DFT results

With r2SCAN, we obtain for BGaNP in Pmc2_1 (-2.4% [100] uniaxial strain) a total energy per atom referenced to zero strain of 6.963 meV atom⁻¹ and a uniaxial stress (tension positive) of -7.809 GPa. Calculations on Al3AsGaSb3 in Pmm2 (+1.5% (100) biaxial strain, out-of-plane dimension fixed) with revTPSS yield a total energy per atom referenced to zero strain of 5.156 meV atom⁻¹ and a half-trace of the in-plane stress tensor (compression negative) of 1.954 GPa. Calculations on AlBi2O6Sc in R3 ((0001) biaxial strain, ε = -0.75%) with PET-OMAD-S (machine-learned potential) yield a total energy per atom referenced to zero strain of 1.522 meV atom⁻¹ and a half-trace of the in-plane stress tensor (compression negative) of -2.600 GPa. Calculations on wurtsalt N2ZnZr in P3m1 ((0001) biaxial strain, ε = -1.5%) with SCAN yield a total energy per atom referenced to zero strain of 8.266 meV atom⁻¹ and a half-trace of the in-plane stress tensor (compression negative) of -7.012 GPa. Calculations on AlGaSTe in P3m1 ((0001) biaxial strain, ε = -2.4%) with r2SCAN+rVV10 yield a total energy per atom referenced to zero strain of 11.40 meV atom⁻¹ and a half-trace of the in-plane stress tensor (compression negative) of -2.989 GPa. With MACE-MPA-0 (machine-learned potential), we obtain for fluorite-type NiSi2 (under uniaxial strain of +3% in the [110] direction, other dimensions fixed) a total energy per atom referenced to zero strain of 7.955 meV atom⁻¹ and a uniaxial stress (tension positive) of 6.053 GPa. Calculations on CuAgZnGeS4 in I-4 (+3.38% shear strain between [110] and [001]) with r2SCAN yield a total energy per atom referenced to zero strain of 2.587 meV atom⁻¹ and a stress in shear of 1.230 GPa. With HSE06, we obtain for AgAl4 in R-3m (+1% [11-20] uniaxial strain) a total energy per atom referenced to zero strain of 0.933 meV atom⁻¹ and a uniaxial stress (tension positive) of 1.618 GPa.